Simulation summary

NbMoSe4 (space group R3m, #160), at 2 GPa by LDA => density of states within about 0.4 eV of the Fermi level 0.390 states/eV per atom
C6H6S6 (space group P2_1/c, #14), +2.4% strain along [010], no Poisson relaxation by HSE06+D3 => uniaxial stress, positive in tension 0.350 GPa
Rh5InAl4 (space group P4/mmm, #123) by r2SCAN => bulk modulus 201 GPa
GeBrF3 (space group Cmc21), at 3 GPa by optB88-vdW (remark: doubtful) => hole mass (harmonic mean over directions) 2.114 m_e